Relaxed structures from a DFT study of the recoil ejection of W from the surface of bare W(100)

They can include metastable forms, forms that only their symmetry keeps from distorting, and reference structures, such as a clean host or a free molecule. Many lattices were held, and may come from another functional. Learned potentials proposed many of the starting structures, and made any amorphous part.

A slab (56 W atoms), relaxed in PBEsol with the first 16 atoms held:
56
Lattice="8.9415 0 0 0 8.9415 0 0 0 23.3" pbc="T T F"
W 2.235 0 2
W 6.706 0 2
W 0 2.235 2
W 4.471 2.235 2
W 2.235 4.471 2
W 6.706 4.471 2
W 0 6.706 2
W 4.471 6.706 2
W 0 0 3.581
W 4.471 0 3.581
W 2.235 2.235 3.581
W 6.706 2.235 3.581
W 0 4.471 3.581
W 4.471 4.471 3.581
W 2.235 6.706 3.581
W 6.706 6.706 3.581
W 2.235 0 5.124
W 6.706 0 5.124
W 0 2.235 5.124
W 4.471 2.235 5.124
W 2.235 4.471 5.124
W 6.706 4.471 5.124
W 0 6.706 5.124
W 4.471 6.706 5.124
W 0 0 6.711
W 4.471 0 6.711
W 2.235 2.235 6.711
W 6.706 2.235 6.711
W 0 4.471 6.711
W 4.471 4.471 6.711
W 2.235 6.706 6.711
W 6.706 6.706 6.711
W 2.236 0 8.236
W 6.707 0 8.236
W 0 2.236 8.236
W 4.471 2.236 8.236
W 2.235 4.471 8.236
W 6.707 4.471 8.236
W 0 6.706 8.236
W 4.471 6.706 8.236
W 0.001 0 9.869
W 4.472 0.001 9.868
W 2.234 2.235 9.868
W 6.706 2.235 9.869
W 0.001 4.471 9.869
W 4.472 4.471 9.869
W 2.234 6.706 9.869
W 6.706 6.706 9.869
W 4.466 2.238 11.221
W 8.939 2.237 11.221
W 2.24 4.468 11.221
W 6.709 4.468 11.221
W 4.466 6.709 11.221
W 8.938 6.709 11.221
W 2.24 8.939 11.221
W 6.709 8.939 11.221

A slab (56 W atoms), relaxed in RPBE with the first 16 atoms held:
56
Lattice="8.9415 0 0 0 8.9415 0 0 0 23.3" pbc="T T F"
W 2.235 0 2
W 6.706 0 2
W 0 2.235 2
W 4.471 2.235 2
W 2.235 4.471 2
W 6.706 4.471 2
W 0 6.706 2
W 4.471 6.706 2
W 0 0 3.581
W 4.471 0 3.581
W 2.235 2.235 3.581
W 6.706 2.235 3.581
W 0 4.471 3.581
W 4.471 4.471 3.581
W 2.235 6.706 3.581
W 6.706 6.706 3.581
W 2.236 0 5.176
W 6.706 0 5.176
W 0 2.236 5.176
W 4.471 2.236 5.176
W 2.236 4.471 5.176
W 6.706 4.471 5.176
W 0 6.706 5.176
W 4.471 6.706 5.176
W 0 0 6.788
W 4.471 0 6.788
W 2.235 2.235 6.788
W 6.706 2.235 6.788
W 0 4.471 6.788
W 4.471 4.471 6.788
W 2.235 6.706 6.788
W 6.706 6.706 6.788
W 2.236 0 8.351
W 6.707 0 8.351
W 0 2.236 8.351
W 4.471 2.236 8.351
W 2.236 4.471 8.351
W 6.707 4.471 8.351
W 0 6.706 8.351
W 4.471 6.706 8.351
W 0.001 0 10.017
W 4.472 0 10.017
W 2.235 2.235 10.017
W 6.706 2.235 10.017
W 0.001 4.471 10.017
W 4.472 4.471 10.017
W 2.234 6.706 10.017
W 6.706 6.706 10.017
W 4.463 2.239 11.418
W 8.936 2.239 11.418
W 2.243 4.466 11.418
W 6.711 4.466 11.418
W 4.463 6.711 11.418
W 8.936 6.71 11.418
W 2.243 8.938 11.418
W 6.711 8.938 11.418
